We ran HSE12 on cubic BaYPt4 (space group F-43m, No. 216) and found that its calculated band gap is 0.00 eV. We ran SevenNet-l3i5 (machine-learned potential) on hexagonal MnCo7 (space group P-6m2, No. 187) and found that its shear modulus (Hill average) is 80.96 GPa, its Young's modulus (Hill average) is 194.8 GPa, its elastic constant C11 is 227.0 GPa, its elastic constant C12 is 73.59 GPa, its elastic constant C13 is 18.07 GPa and its elastic constant C33 is 310.3 GPa.